{"compound": "hydroxylated monoclinic HfO2(001) surface (7.6 bridging OH/nm²)", "system": "Hf atom (in C3H8HfN; bonded to N, and to 4 O of the surface) of the adsorbed product of the step O-H* + (O)2Hf(NEtMe)2* → (O)3Hf(NEtMe)* + HNEtMe (earlier: Hf(NEtMe)4 binds at O-H and loses NEtMe as HNEtMe, then the grafted group loses NEtMe as HNEtMe to another O-H), at a coverage of 0.95/nm²", "method": "PBEsol ΔSCF on r2SCAN+rVV10 geometries", "remark": "its lab check passed, but had no case like this; the product may have lower forms; less sure for a transition metal in a compound", "Hf 4f7/2 chemical shift referenced to the substrate's own Hf 4f7/2 line [eV]": -0.37}